reaction Ru(EtCp)(dmpd)* → Ru(cyclo[C(CHCH3)CHCHCHCH])(dmpd)* + H* on Ru(0001), dmpd: 2,4-dimethylpentadienyl by rev-vdW-DF2 (remark: this method missed its lab check; an adsorbed state has a lower form, perhaps behind a barrier) => activation barrier from the adsorbed reactant 0.31 eV